First-principles data

Q: What does HSE06 give for a Se_Zn^0 center (site 2 of 3) in Zn5CdS5Se [R3] (24-atom cell, from the pure elements) (remark: doubtful: it includes the strain energy of another functional's geometry)?
A: The formation energy is 4.05 eV.

Q: What does PET-OMAD-S (machine-learned potential) give for Zn2Sr4N2AsP [Pm]?
A: The transverse speed of sound in a polycrystal is 2.648 km/s and the elastic Debye temperature is 314.3 K.

Task: estimate the v2-sregTM result for the (100) GaPd2BaSb surface [P4/nmm] (4.6 Å film).
Answer: density of states within about 0.2 eV of the Fermi level 0.523 states/eV per atom

Task: estimate the r2SCAN result for CoFe5 [P-3m1].
Answer: volume 11.5 Å³/atom